Q: What does r²SCAN give for the (110) surface of Hf4CN3 (P4/mmm) (6.8 Å film)?
A: The average distance from each atom to its closest neighbor is 2.205 Å, the slab thickness d between the centres of the outermost atoms is 4.802 Å and the shortest interatomic distance d_min is 2.130 Å.

Task: estimate the r²SCAN result for PtIrBa6(11-20) (R-3) (film 7.6 angstroms in thickness).
Answer: average distance from each atom to its closest neighbor 2.924 Å, slab thickness d between the centres of the outermost atoms 6.340 Å and shortest interatomic distance d_min 2.755 Å

Task: estimate the GGA-PBEsol result for a (100) film of VRh8 (about 8 Å thick ({110} on the underlying cubic axes), with Co for the outermost Rh) (remark: doubtful).
Answer: average distance from each atom to its closest neighbor 2.452 Å, height difference Δz between the highest and lowest atoms 6.280 Å and substituent–host nearest-neighbor distance in the film 2.407 Å

Q: What does r²SCAN give for Ga2Rh2Y(100) (P4/nmm) (film 8.4 angstroms in thickness)?
A: The average distance from each atom to its closest neighbor is 2.547 Å, the slab thickness d between the centres of the outermost atoms is 7.240 Å and the shortest interatomic distance d_min is 2.407 Å.

Q: What does r²SCAN give for KCNS(010) (Pbcm) (film 13.1 angstroms in thickness)?
A: The average distance from each atom to its closest neighbor is 1.714 Å, the slab thickness d between the centres of the outermost atoms is 12.11 Å and the shortest interatomic distance d_min is 1.180 Å.

Task: estimate the GGA-PBEsol result for Ge3Se2Te(010) (P2_1/m) (film 4.0 angstroms in thickness).
Answer: average distance from each atom to its closest neighbor 2.565 Å, slab thickness d between the centres of the outermost atoms 2.177 Å and shortest interatomic distance d_min 2.519 Å

Q: What does r²SCAN give for Hf6N5(110) (C2/m) (film 9.1 angstroms in thickness)?
A: The average distance from each atom to its closest neighbor is 2.156 Å, the slab thickness d between the centres of the outermost atoms is 8.145 Å and the shortest interatomic distance d_min is 2.074 Å.

Q: What does r²SCAN give for Ir5Mo4Mg(110) (P4/mmm) (film 5.9 angstroms in thickness)?
A: The average distance from each atom to its closest neighbor is 2.645 Å, the slab thickness d between the centres of the outermost atoms is 4.649 Å and the shortest interatomic distance d_min is 2.572 Å.

Task: estimate the r²SCAN result for Ga8Pd6Mg(0001) (R-3) (film 10.3 angstroms in thickness).
Answer: average distance from each atom to its closest neighbor 2.540 Å, slab thickness d between the centres of the outermost atoms 8.599 Å and shortest interatomic distance d_min 2.493 Å

Q: What does HSE give for ordered LiMg0.5Zn0.5N(11-20) (R3m) (film 6.9 angstroms in thickness)?
A: The average distance from each atom to its closest neighbor is 1.996 Å, the slab thickness d between the centres of the outermost atoms is 7.252 Å and the shortest interatomic distance d_min is 1.939 Å.

Q: What does GGA-PBEsol give for CoFe2Mn2(010) (Fmmm) (film 7.9 angstroms in thickness)?
A: The average distance from each atom to its closest neighbor is 2.349 Å, the slab thickness d between the centres of the outermost atoms is 6.016 Å and the shortest interatomic distance d_min is 2.315 Å.

Q: What does GGA-PBEsol give for ZnCuOS(11-20) (P3m1) (film 10.0 angstroms in thickness)?
A: The average distance from each atom to its closest neighbor is 1.993 Å, the slab thickness d between the centres of the outermost atoms is 9.154 Å and the shortest interatomic distance d_min is 1.847 Å.